Simulation summary

Q: What does PET-OMat-S (machine-learned potential) give for TiNi2Pd2Cu3 (space group P4mm)?
A: The E$_{f}$ is -0.3 eV atom⁻¹.

Q: What does TASK give for Rb$_{2}$K$_{2}$ZnP$_{2}$ (space group R$\bar{3}$m)?
A: The calculated smallest valence-to-conduction band gap at the same k-point is 3.006 eV.

Q: What does GGA-PBEsol give for Al6PAs2Sb3 (space group P1) (on the lattice of Ga6PAs2Sb3) (remark: doubtful: it relaxed to a cell whose proportions differ from the given one's by over 8%)?
A: The hole effective mass (harmonic mean over directions) is 0.235 m0.

Task: estimate the HSE06@PBE result for Ga$_{5}$P$_{3}$As$_{2}$ (space group C2) (-1% equibiaxial strain in (010)).
Answer: calculated smallest valence-to-conduction band gap at the same k-point 2.158 eV
Experiment gives GaP0.6As0.4 (alloy, F-43m) a smallest direct gap of 2.16 eV (polycrystal, 1e+17 carriers per cm³, 300 K, electroreflectance).

Task: estimate the PET-OMat-S (machine-learned potential) result for BaPdBN (space group P4/nmm) (remark: without LO-TO splitting).
Answer: ω$_{max}$(Γ) 1291 cm-1

Task: estimate the DFT-LDA result for C$_{4}$H$_{10}$Cl$_{2}$N$_{6}$O$_{4}$Zn (space group P2$_{1}$/c) (at a pressure of 8 GPa).
Answer: calculated smallest valence-to-conduction band gap at the same k-point 4.378 eV

Task: estimate the r2SCAN+D3(BJ) result for W$_{2}$MoS$_{4}$Te$_{2}$ (space group Cm) (uniaxial strain ε = +1% along [010]).
Answer: electron effective mass 0.68 m0

Task: estimate the r2SCAN-L result for HfTa (space group Pm$\bar{3}$m) (-1.5% equibiaxial strain in (001)) (remark: doubtful).
Answer: E$_{strained}$ − E$_{unstrained}$ -2.954 meV per atom